At the DD-PBE0 + transition-state theory with r²SCAN prefactors level, interstitial H in amorphous In-Ga-Zn oxide (In:Ga:Zn = 2:1:3) (162-atom sample no. 3) (remark: a learned potential made the glass; the activation energy is too high, to judge by measurements) shows a defect diffusivity at 100 °C in charge state +1, as log10(D in cm²/s) of -16.7, a defect diffusivity at 200 °C in charge state +1, as log10(D in cm²/s) of -13.4, a defect diffusivity at 300 °C in charge state +1, as log10(D in cm²/s) of -11.2 and a defect diffusivity at 400 °C in charge state +1, as log10(D in cm²/s) of -9.7.
According to rev-vdW-DF2, cyclo[C(CH3)(SiCl3)CHCHCHCH] adsorbed on Si-terminated ZrSi2(021) (axes c < a < b) (remark: this method missed its lab check) has an energy of adsorption (negative = exothermic) of -1.12 eV and a ΔE_form (ref. CH4(g), SiH4(g), HCl(g), H2(g)) of 2.91 eV.